DFT results

## ErLuH₂O₂ (space group P-4m2)
DFT (r2SCAN) results
remark: 4f moments left out
net magnetic moment: 0.00 μB per atom

## Ti₉B₂N₈ (space group R-3m)
DFT (r2SCAN) results
net magnetic moment: 0.00 μB per atom

## 3R-Ta₂CS₂
vdW-DF-cx results
net magnetic moment: 0.00 μB per atom

## spinel CdRh₂O₄
DFT (r2SCAN) results
net magnetic moment: 0.00 μB per atom

## LiTaCoIn (space group F-43m)
DFT (r2SCAN) results
net magnetic moment: 0.00 μB per atom

## CaNiBN (space group P4/nmm)
DFT (r2SCAN) results
net magnetic moment: 0.00 μB per atom

## Tl2Ti2O7 (space group P21/c)
DFT (r2SCAN) results
net magnetic moment: 0.00 μB per atom

## Cd4Zn3Be13Te20 (space group P-4m2)
r2SCAN+rVV10 results
net magnetic moment: 0.00 μB per atom

## Pb₄HfTi₃O₁₂ (space group I4mm)
hybrid DFT (HSE06) results
net magnetic moment: 0.00 μB per atom

## Li₂CdPO₃N (space group Pmn2₁)
hybrid DFT (HSE06) results
net magnetic moment: 0.00 μB per atom

## LiTa₃O₈ (space group C2/c)
DFT (r2SCAN) results
net magnetic moment: 0.00 μB per atom

## Mn₂GaCr₃Se₈ (space group R-3m)
DFT (r2SCAN) results
net magnetic moment: 0.00 μB per atom